Simulation summary

Q: What does r2SCAN molecular dynamics give for the recoil ejection of Ga from the surface of (110) face of In0.5Ga0.5As with no adsorbed species (Ga held by 3 Ga-As bonds to the surface, 0.84 Å below the outermost atom, knocked at 25° to the outward normal with a random open azimuth, 7.027 eV recoil, single trajectory, 1.46 nm² slab cell, 0 K)?
A: The magnetic moment within the Ga's atomic spheres (at 119.77 fs) is 0.00 μB, the magnetic moment within the Ga's atomic spheres (at 145.83 fs) is 0.00 μB, the magnetic moment within the Ga's atomic spheres (at 173.98 fs) is 0.11 μB and the magnetic moment within the Ga's atomic spheres (at 207.86 fs) is 0.14 μB.